DFT results

rhombohedral Au$_{2}$InSb in R$\bar{3}$m, (11$\bar{2}$0)-oriented surface, 10.4 Å thick; optB88-vdW; density of electronic states g(E) within roughly 0.2 eV on either side of the Fermi level: 0.541 states/eV per atom
rhombohedral ordered Mg$_{0.8}$Zn$_{0.2}$Se in R3m; DFT-LDA; average electron effective mass: 0.16 m0
monoclinic AlAuSeS in Cm; MACE-MPA-0 (machine-learned potential); incompressibility: 71 GPa
monoclinic Au$_{3}$Pd$_{8}$ in C2/m; HSE (remark: doubtful: the cells may differ in a second way, such as a distortion that only some of them made, so their differences needn't come from the stated change); density of electronic states g(E) within roughly 0.4 eV on either side of the Fermi level: 0.945 states/eV per atom
hexagonal IrTa$_{3}$Zr$_{2}$ in P6$_{3}$/mmc, (10$\bar{1}$0)-oriented surface, 4.8 Å thick; HSE; calculated E$_{gap}$: 0.00 eV
tetragonal RhLaGeO in P4/nmm, (1 0 1)-oriented surface, 11.1 Å thick; r²SCAN; density of electronic states g(E) within roughly 0.2 eV on either side of the Fermi level: 0.195 states/eV per atom
C40 titanium disilicide in P6$_{2}$22, (0001)-oriented surface, 6.5 Å thick; HSE03; vacuum work function: 3.75 eV [observed: TiSi2 (Fddd): work function = 3.95 eV]
monoclinic Zn$_{2}$SrF$_{6}$ in C2/m; DFT-LDA (remark: doubtful); reciprocal of the direction-averaged inverse hole effective mass: 7.001 m0
Ag3Cu in P-6m2, (11-20) surface, 8.4 Å film; MS-B86bl; vacuum work function: 3.95 eV
cubic Co$_{6}$BSn$_{2}$ in Fm$\bar{3}$m, (1 1 1)-oriented surface, 12.9 Å thick; r²SCAN (remark: doubtful); density of electronic states g(E) within roughly 0.2 eV on either side of the Fermi level: 0.439 states/eV per atom; spin polarisation near the Fermi level: -24.41 %; maximum site-projected spin moment: 1.673 μ_B
tetragonal GaAu$_{2}$MgBa in I$\bar{4}$m2, In-on-Au substitution, on 1 of 10 sublattice sites; r²SCAN+SOC; density of electronic states g(E) within roughly 0.4 eV on either side of the Fermi level: 0.507 states/eV per atom
In2Al3As4Sb in I-4m2, neutral Al-on-As antisite (site 1 of 2), 30-atom cell; r²SCAN (remark: doubtful: the moment doesn't fit the electron count, so bands are partly filled on this k-mesh); net spin magnetic moment per cell: 0.690 μ_B; maximum site-projected spin moment: 0.089 μ_B
hexagonal Mo$_{7}$TiN$_{8}$ in P$\bar{6}$m2, C-on-N substitution (site 4 of 4), x_C = 12.5%; WC; density of electronic states g(E) within roughly 0.4 eV on either side of the Fermi level: 0.453 states/eV per atom
GaAlSeS in P3m1; rVV10; elastic stiffness c13: 13.55 GPa; elastic stiffness c33: 34.81 GPa; elastic stiffness c44: 8.57 GPa; ν$_{H}$: 0.271
tetragonal ordered Hf$_{0.5}$Ti$_{1.5}$NbN$_{3}$ in P4/mmm, Zr-on-Hf substitution, on 1 of 4 sublattice sites; BEEF-vdW (remark: doubtful: it includes the strain energy of another functional's geometry); substitution energy E$_{sub}$: 0.13 eV
monoclinic ordered Mg$_{0.4}$Cd$_{0.4}$Zn$_{0.2}$Te in Cm, neutral Mg antisite on the Zn site, 40-site supercell, all Δμ = 0 relative to the elemental phases; HSE (remark: doubtful: it includes the strain energy of another functional's geometry); E$_{form}$: -0.93 eV